With r²SCAN, we obtain for silver (Ag) in Fm3̄m ((110)[001] shear loading, all other σij = 0) (remark: past the first instability in r2SCAN) a strain normal to the plane (at 17.5% shear strain) of -1.9 %, a strain normal to the plane (at 21% shear strain) of -2.9 %, a strain normal to the plane (at 23% shear strain) of -3.6 %, a strain normal to the plane (at 24.5% shear strain) of -4.2 %, a strain normal to the plane (at 26.2% shear strain) of -5.0 % and a strain normal to the plane (at 28% shear strain) of -5.9 %.
With r²SCAN, we obtain for Ru in Fm-3m (in biaxial tension in (100), equal strains in the plane, free along its normal) (remark: run without spin, though a magnetic state lies lower at the highest stress; past the first instability in r2SCAN) a strain normal to the plane (at 6% biaxial strain) of -5.0 %, a strain normal to the plane (at 8% biaxial strain) of -6.6 %, a strain normal to the plane (at 10% biaxial strain) of -8.5 %, a strain normal to the plane (at 11.3% biaxial strain) of -10.0 %, a strain normal to the plane (at 12% biaxial strain) of -10.9 % and a strain normal to the plane (at 12.5% biaxial strain) of -11.7 %.